Task: estimate the r2SCAN result for InAl5P3Bi3 [P3m1].
Answer: calculated energy band gap 0.00 eV

Q: What does r²SCAN+D3(BJ) give for AgGaP<sub>2</sub>Se<sub>5</sub>S [P1]?
A: The cell volume per atom is 23.1 A^3/atom.

Q: What does PBEsol give for SrIn2P2 [R-3m]?
A: The formation energy from the elements is -0.62 eV atom⁻¹.

Q: What does HISS give for Fr<sub>2</sub>GeCl<sub>4</sub> [I4/mmm]?
A: The calculated lowest direct bandgap is 2.610 eV, the hole effective mass (harmonic mean over directions) is 0.251 m₀, the G<sub>Hill</sub> is 8.66 GPa, the isotropic Young's modulus in the Voigt–Reuss–Hill (VRH) scheme is 22.59 GPa, the C<sub>11</sub> is 41.49 GPa and the C<sub>12</sub> is 8.74 GPa.

Q: What does HSE06 give for K<sub>3</sub>CrMo<sub>2</sub>O<sub>6</sub> [C2/m] (remark: not the ground state; doubtful: the cell isn't fully relaxed)?
A: The calculated energy band gap is 0.44 eV.

Q: What does HSE06 give for CoBiTe [Pmn2<sub>1</sub>]?
A: The calculated energy band gap is 0.00 eV.

Q: What does LDA give for In<sub>5</sub>P<sub>2</sub>AsSb<sub>2</sub> [R3m]?
A: The cell volume per atom is 28.9 A^3/atom.

Task: estimate the GFN1-xTB (tight binding) result for InB3N4 [P-4m2] (remark: doubtful).
Answer: hole effective mass (harmonic mean over directions) 1.348 m₀

Q: What does HSE06 give for RbYSTe [R3m] (remark: without LO-TO splitting)?
A: The highest Γ-point phonon frequency is 238 cm-1.

Task: estimate the HSE06+D3(BJ) result for TaWV2S8 [Pmm2] (+2.4% biaxial strain in the (010) plane).
Answer: cell volume per atom 17.7 A^3/atom

Q: What does r2SCAN give for Pt<sub>2</sub>CuGa [Cmmm]?
A: The ν (Hill average) is 0.352, the polycrystalline longitudinal sound velocity is 4.418 km s⁻¹, the transverse sound velocity v<sub>t</sub> of the polycrystalline aggregate is 2.110 km s⁻¹ and the Debye temperature derived from elastic moduli is 293.3 K.

Q: What does PBEsol give for SrPt<sub>3</sub>Si<sub>2</sub> [P6/mmm]?
A: The G<sub>Hill</sub> is 53.85 GPa, the isotropic Young's modulus in the Voigt–Reuss–Hill (VRH) scheme is 144.6 GPa, the C<sub>11</sub> is 188.8 GPa, the C<sub>12</sub> is 98.45 GPa, the C<sub>13</sub> is 142.5 GPa and the C<sub>33</sub> is 313.4 GPa.

Task: estimate the r²SCAN+D3(BJ) result for CuIn2AsSe2 [I-4m2] (remark: doubtful: it includes the strain energy of another functional's geometry).
Answer: formation energy from the elements -0.47 eV atom⁻¹

Task: estimate the r²SCAN+SOC result for In<sub>3</sub>Sc<sub>2</sub>Os [P4/mmm].
Answer: cell volume per atom 22.1 A^3/atom

Task: estimate the HSE06+D3(BJ) result for 2H-SnS2 [P-3m1] (remark: doubtful: it includes the strain energy of another functional's geometry).
Answer: formation energy from the elements -0.62 eV atom⁻¹
Experiment gives it a formation enthalpy of -154 kJ/mol (298 K).

Q: What does LDA give for anatase (titanium(IV) oxide) (-1.6% biaxial strain in the (001) plane)?
A: The ΔE vs. the undeformed cell is 5.130 meV atom⁻¹ and the direction-averaged in-plane stress σ<sub>ip</sub> (positive for tension) is -4.612 GPa.